Simulation summary

WC run on yttrium zirconium germanide YZrGe (I4/mmm, no. 139), As on the Ge site (AsGe), on 1 of 10 sublattice sites (remark: doubtful: it includes the strain energy of another functional's geometry) finished: energy of substitution = -0.93 eV
SOGGA run on intermetallic MgHfPt2Bi2 (Fdd2, no. 43), Nb on the Hf site (NbHf), on 1 of 4 sublattice sites (remark: doubtful: it includes the strain energy of another functional's geometry) finished: energy of substitution = 1.67 eV
r2SCAN+SOC run on calcium copper antimonide CaCu6Sb4 (P3, no. 143), neutral Sb-site vacancy (VSb) (9-fold site), 33-atom supercell finished: near-Fermi-level density of states (DOS, window half-width ≈ 0.4 eV) = 0.354 states/eV per atom
HISS+SOC run on barium silicide BaSi2 (P6/mmm, no. 191), Ni on the Si site (NiSi), on 1 of 24 sublattice sites finished: near-Fermi-level density of states (DOS, window half-width ≈ 0.4 eV) = 0.344 states/eV per atom
HSE06 run on MgHfZn11 (P-1), Li substituting for Zn (site 5 of 7), 1 in 22 finished: energy of substitution = -0.22 eV
M06-SX run on ordered Ga0.5Al0.5Te0.125Se0.375S0.5 (P3m1, no. 156) finished: computed bandgap energy = 2.29 eV
r2SCAN run on Ni2CuAl3 (P21/m), neutral O interstitial, 24-atom cell finished: near-Fermi-level density of states (DOS, window half-width ≈ 0.4 eV) = 0.284 states/eV per atom
r2SCAN run on intermetallic Pt7Ag2 (P-31m, no. 162), (0001) facet, 20.7 Å thick layer finished: near-Fermi-level density of states (DOS, window half-width ≈ 0.2 eV) = 1.033 states/eV per atom
HSE06 run on BGaInP3 (Cm, no. 8), (010) facet, 9.1 Å thick layer finished: mean nearest-neighbor separation = 2.124 Å, vertical distance between the film's topmost and bottommost nuclei = 7.964 Å, shortest interatomic contact = 1.915 Å
HSE06 run on intermetallic LaIn3Bi2 (C2/c, no. 15), (001) facet, 4.6 Å thick layer (remark: doubtful: it includes the strain energy of another functional's geometry) finished: surface formation energy = 0.43 J/m2
r2SCAN run on Ge2O6SnZn (R3, no. 146) finished: length of lattice vector a = 5.235 Å, lattice parameter c = 13.27 Å
PBEsol run on intermetallic IrRh4In5 (P4/mmm, no. 123), (101) facet, 12.2 Å thick layer finished: work function φ = 4.02 eV
optB88-vdW run on Br3ClGeRb2 (Immm, no. 71) finished: electron effective mass = 0.18 m_0
PBEsol run on indium gallium aluminum arsenide InGaAlAs3 (C2, no. 5), neutral antisite In on the Ga sublattice (InGa) (site 1 of 2), 36-atom supercell, referenced to the pure elements finished: E_f = 0.29 eV
r2SCAN run on D022 VAl3 (I4/mmm), Ga substituting for Al (site 1 of 2), 1 in 27 finished: length of lattice vector a = 3.742 Å, lattice parameter c = 8.247 Å, average bond length at the dopant site (12 nearest neighbors) = 2.739 Å, volume change per atom = -0.015 %
HSE06 run on intermetallic TaMn (Pm-3m, no. 221), (110) facet, 6.4 Å thick layer finished: near-Fermi-level density of states (DOS, window half-width ≈ 0.2 eV) = 0.553 states/eV per atom, spin polarization around the Fermi energy = -28.05 %, highest spin moment of any atom = 3.401 μ_B
LAK run on Ge3SeTe2 (P3m1, no. 156), (11-20) facet, 8.2 Å thick layer finished: ionization potential (IP) = 4.90 eV
HSE06 run on intermetallic PtCu2 (P-3m1, no. 164), (10-10) facet, 11.6 Å thick layer finished: near-Fermi-level density of states (DOS, window half-width ≈ 0.2 eV) = 0.319 states/eV per atom
r2SCAN run on lanthanum nickel copper silicide La2NiCuSi4 (C2, no. 5) finished: near-Fermi-level density of states (DOS, window half-width ≈ 0.4 eV) = 0.298 states/eV per atom
optB88-vdW run on As2Ga3Sb (R3, no. 146), neutral Ga-site vacancy (VGa) (site 4 of 4), 24-atom supercell (remark: doubtful: the moment doesn't fit the electron count, so bands are partly filled on this k-mesh) finished: computed HOMO-LUMO energy gap ΔE_HL = 0.000 eV
HISS run on intermetallic Ag6InGa8 (R-3, no. 148) (remark: doubtful) finished: near-Fermi-level density of states (DOS, window half-width ≈ 0.4 eV) = 0.225 states/eV per atom
MACE-MPA-0 (machine-learned potential) run on orthorhombic Cu2S4SiZn, W on the Si site (WSi), on 1 of 4 sublattice sites finished: energy of substitution = 1.79 eV
r2SCAN+D3(BJ) run on palladium tin sulfide PdSnS4 (C2/m, no. 12), neutral antisite S on the Sn sublattice (SSn), 36-atom supercell finished: average outward displacement of the defect's nearest neighbors = -0.109 Å, largest host-atom relaxation distance = 0.117 Å
optB86b-vdW run on SeTeZr (P2_1/m, no. 11), 2D form, 1-layer finished: near-Fermi-level density of states (DOS, window half-width ≈ 0.2 eV) = 0.182 states/eV per atom
r2SCAN run on intermetallic Zr5FeZn4 (P4/mmm, no. 123) finished: net magnetic moment μ = 0.04 μ_B/atom
SevenNet-l3i5 (machine-learned potential) run on intermetallic HfIrRhSn (I-4m2, no. 119), neutral Ir-site vacancy (VIr), 32-atom supercell, referenced to the pure elements (remark: doubtful: it relaxed to a cell whose proportions differ from the given one's by over 8%) finished: E_f = 1.06 eV
HSE06 run on ilmenite-type O3TiZn, Hg on the Zn site (HgZn), on 1 of 8 sublattice sites finished: computed widest gap in the density of states around E_F = 4.483 eV, computed HOMO-LUMO energy gap ΔE_HL = 4.483 eV [measured: undoped O3TiZn (R-3): band gap 3.06 eV]
r2SCAN run on AgAlS4Si (I-4, no. 82), Sn on the Al site (SnAl), on 1 of 5 sublattice sites finished: net μ_spin per cell = 0.999 μ_B, highest spin moment of any atom = 0.182 μ_B
r2SCAN run on intermetallic Ni3Al2 (Fdd2, no. 43) finished: near-Fermi-level density of states (DOS, window half-width ≈ 0.4 eV) = 0.606 states/eV per atom
r2SCAN+rVV10 run on lithium calcium antimonide Li4CaSb2 (R-3m, no. 166), (10-11) facet, 7.9 Å thick layer finished: ionization potential (IP) = 2.68 eV
r2SCAN run on barium calcium molybdenum oxide Ba2CaMoO6 (C2/m, no. 12), F on the O site (FO) (4-fold site), on 1 of 18 sublattice sites finished: length of lattice vector a = 10.30 Å, b-axis lattice constant = 5.945 Å, lattice parameter c = 5.926 Å, average distance from the dopant atom to the nearest neighboring atom = 2.236 Å, volume change per atom = 0.578 %
PBEsol run on calcium lanthanum silver fluoride Ca2LaAgF8 (I4/mmm, no. 139), neutral Ca-site vacancy (VCa), 24-atom supercell finished: computed widest gap in the density of states around E_F = 4.271 eV, computed HOMO-LUMO energy gap ΔE_HL = 0.569 eV